formula  symmetry  system  theory  remark  quadrupole coupling eQVzz/h of ⁴⁷Ti [MHz]
rutile TiO2  P42/mnm  Ag on Ti's site, charge 0, spin 1/2, about D2h symmetry, nucleus: Ti with 6 O at 1.92 to 2.02 Å, 2.97 Å from the atom with the most spin, mean of 2 alike  r2SCAN on HSE06 geometries  not checked against measurements; this charge is never the stable one  -23.2
monoclinic HfO2  -  F_O–Ti_Hf, charge -1, spin 1, on the O site with 3 Hf at a mean 2.08 Å, about C1 symmetry, nucleus: Ti with 6 O at 2.13 to 2.34 Å and 1 F at 2.22 Å, part of the defect and with the most spin  r2SCAN on HSE06 geometries  not checked against measurements  17.5